Within r2SCAN, a (100) slab of BiNa3O3 in No. 217 is found to have an IP of 4.5 eV. Within r²SCAN+rVV10, a (100) slab of SnAg2SeS2 in No. 36 is found to have an IP of 5.6 eV. Within r2SCAN, the (041) surface of Sr2SnS5 in P21212 is found to have an IP of 4.3 eV. The (001) surface of Ba2TiS4 in Pnma was studied in r²SCAN+rVV10, where its IP equals 4.8 eV. A (110) slab of chalcopyrite SnMgP2 was studied in r2SCAN, where its IP equals 5.7 eV. The (0001) surface of Sr3IrN3 in P63/m was studied in r2SCAN, where its IP equals 2.9 eV. A (100) slab of AlAsO4 in No. 109 was studied in r2SCAN, where its IP equals 8.1 eV. A (0001) slab of Au3PSe4 in No. 164 was studied in r2SCAN, where its IP equals 5.6 eV. Within r2SCAN, the (101) surface of NbBO4 in I41/amd is found to have an IP of 7.4 eV. A (111) slab of C7H2N2S2F3 in No. 2 was studied in r²SCAN+rVV10, where its IP equals 5.0 eV. A (001) slab of Ta2AgLaO7 in No. 119 was studied in r2SCAN, where its IP equals 6.2 eV. The (10-14) surface of KScO2 in R-3m was studied in r2SCAN, where its IP equals 4.1 eV. The (010) surface of ZnBeGe2N4 in Pmn21 was studied in r2SCAN, where its IP equals 5.8 eV. A (01-12) slab of MnMgF6 in No. 148 was studied in r²SCAN+U, where its IP equals 10.0 eV. A (110) slab of Bi4Na2O7 in No. 15 was studied in r2SCAN, where its IP equals 5.3 eV. A (010) slab of CuNaS2 in No. 58 was studied in r²SCAN+rVV10, where its IP equals 6.2 eV.